- Fe₃Ir₅CoNi in Pm, no. 6: PBEsol DOS near EF (about ±0.2 eV) 1.204 states/eV per atom, spin polarisation of the electronic states near the Fermi level -2.90 %, largest local magnetic moment (spin contribution) 2.037 μB
- Ca₂RuRhO₆ in C2/m, no. 12: mBEEF DOS near EF (about ±0.2 eV) 0.574 states/eV per atom
- Y₂TaNbSn₂ in P4̄m2, no. 115, shear strain of +3% between the [110] and [001] directions: PBEsol DOS near EF (about ±0.2 eV) 1.042 states/eV per atom, E(ε) − E(0) 3.295 meV per atom, shearing stress 1.524 GPa
- Ti₂SiSbTe₂ in P4̄m2, no. 115: r²SCAN+D3(BJ) DOS near EF (about ±0.2 eV) 0.344 states/eV per atom, Hill-averaged shear modulus GH 54.98 GPa, Hill Young's modulus EH 138.1 GPa, single-crystal elastic constant C11 153.1 GPa, single-crystal elastic constant C12 79.43 GPa, single-crystal elastic constant C13 59.03 GPa
- WC in P213: BEEF-vdW DOS near EF (about ±0.2 eV) 0.479 states/eV per atom, E − E(P4/nmm) 504.5 meV per atom
- Ag2Zn3Ga3 in R32: r2SCAN DOS near EF (about ±0.2 eV) 0.173 states/eV per atom
- RuMo₄Ni in P3m1, no. 156, under 5 GPa: PBEsol DOS near EF (about ±0.2 eV) 0.943 states/eV per atom
- Ti₂Mo₂CN in Imm2, no. 44, -4.5% equibiaxial strain in (100), other strain components zero: r2SCAN DOS near EF (about ±0.2 eV) 0.788 states/eV per atom, E(ε) − E(0) 76.31 meV per atom, average in-plane stress (tensile positive) -23.20 GPa
- Pd4AuCuSn2 in Pmmm, -4.5% biaxial strain in the (001) plane: HSE06 DOS near EF (about ±0.2 eV) 0.403 states/eV per atom, E(ε) − E(0) 44.40 meV per atom, average in-plane stress (tensile positive) -10.33 GPa
- Nb₂GaC in R3̄m, no. 166, in the V₂GaC lattice: HSE06 DOS near EF (about ±0.2 eV) 0.283 states/eV per atom, mean Fermi velocity ⟨vF⟩ 7.296 10⁵ m/s
- La₄Co₂ZnCd₂ in Pm, no. 6, (001)-plane biaxial strain: +3%: PBEsol DOS near EF (about ±0.2 eV) 0.811 states/eV per atom, E(ε) − E(0) 8.460 meV per atom, average in-plane stress (tensile positive) 1.976 GPa
- Ir7Hg in Fm-3m, -1% biaxial strain in the (111) plane: MS2 DOS near EF (about ±0.2 eV) 0.980 states/eV per atom, E(ε) − E(0) 6.614 meV per atom, average in-plane stress (tensile positive) -7.378 GPa
- Rh₄Zn₃As in I4/mmm, no. 139, in the Rh₄Zn₃Sb lattice: r²SCAN+SOC DOS near EF (about ±0.2 eV) 0.264 states/eV per atom
- SnGeS₃ in P3̄1m, no. 162: rVV10 DOS near EF (about ±0.2 eV) 0.488 states/eV per atom
- Ti₂Mo₂AgCu₃ in P4mm, no. 99: PBEsol DOS near EF (about ±0.2 eV) 1.008 states/eV per atom
- CoPtPd₂Si₅ in P3m1, no. 156: rMS-RPBEl DOS near EF (about ±0.2 eV) 0.359 states/eV per atom
- Cu₂NiAl₃ in P4/mmm, no. 123: PBEsol DOS near EF (about ±0.2 eV) 0.211 states/eV per atom
- AgTlO₂ in R3̄m, no. 166, (112̄0)-plane biaxial strain: +2.4%: r2SCAN DOS near EF (about ±0.2 eV) 0.204 states/eV per atom, mean Fermi velocity ⟨vF⟩ 2.185 10⁵ m/s, E(ε) − E(0) 10.30 meV per atom, average in-plane stress (tensile positive) 4.331 GPa
- BaMnNiP₂ in I4̄m2, no. 119: PBEsol DOS near EF (about ±0.2 eV) 0.519 states/eV per atom
- Pt2Co5Cu in Cmmm: HSE06 DOS near EF (about ±0.2 eV) 0.266 states/eV per atom, spin polarisation of the electronic states near the Fermi level -32.20 %, largest local magnetic moment (spin contribution) 2.249 μB
- AlTaNi2 in P4/mmm: AM05 DOS near EF (about ±0.2 eV) 0.650 states/eV per atom, mean Fermi velocity ⟨vF⟩ 5.025 10⁵ m/s
- CrCu₃ in I4/mmm, no. 139: PBEsol (remark: not the ground state) DOS near EF (about ±0.2 eV) 0.440 states/eV per atom, spin polarisation of the electronic states near the Fermi level 17.16 %, largest local magnetic moment (spin contribution) 3.225 μB
- Co₅Ni₂ in I4/mmm, no. 139, under 2 GPa: r2SCAN DOS near EF (about ±0.2 eV) 0.819 states/eV per atom, spin polarisation of the electronic states near the Fermi level -66.45 %, largest local magnetic moment (spin contribution) 1.890 μB
- Hf₅Pb in Cmmm, no. 65: TM DOS near EF (about ±0.2 eV) 0.853 states/eV per atom
- Mo₄Ru₅Al in P4/mmm, no. 123: TM DOS near EF (about ±0.2 eV) 0.967 states/eV per atom
- CuAl₆ in C2/m, no. 12: SCAN+rVV10 DOS near EF (about ±0.2 eV) 0.329 states/eV per atom
- RhPt₅Ru₄ in P4/mmm, no. 123, in the RhPt₅Cu₄ lattice: r2SCAN (remark: doubtful) DOS near EF (about ±0.2 eV) 1.246 states/eV per atom
- SeTe in C2/m, no. 12, (001)-plane biaxial strain: -1%: LDA (remark: doubtful: it relaxed to a cell whose proportions differ from the given one's by over 8%) DOS near EF (about ±0.2 eV) 0.359 states/eV per atom, mean Fermi velocity ⟨vF⟩ 7.858 10⁵ m/s, E(ε) − E(0) 0.871 meV per atom, average in-plane stress (tensile positive) -0.557 GPa
- La₂AuCu in Pmc2₁, no. 26: HSEsol DOS near EF (about ±0.2 eV) 0.410 states/eV per atom
- PtV2S6 in C2/m, -1% uniaxial strain along [010]: HSE06+D3(BJ) DOS near EF (about ±0.2 eV) 0.114 states/eV per atom
- PtAu₄Mg₄ in I4/mmm, no. 139: LDA (VWN) DOS near EF (about ±0.2 eV) 0.337 states/eV per atom
- LaZnP in P6₃/mmc, no. 194: r2SCAN (remark: doubtful) DOS near EF (about ±0.2 eV) 0.251 states/eV per atom